Sc6MnBi2 in No. 189 was studied in r2SCAN, where its volume equals 24 Å^3/atom.
Within r2SCAN+U+rVV10 shifted to the HSE06 gap, KMnCrCl5 in No. 15 is found to have a long-wavelength index of refraction of 1.70, a high-frequency dielectric constant of 2.88, a refractive index n (λ = 589 nm) of 1.72, a birefringence in the long-wavelength limit of 0.052, a birefringence Δn at 589 nm of 0.059 and an Abbe's number of 38.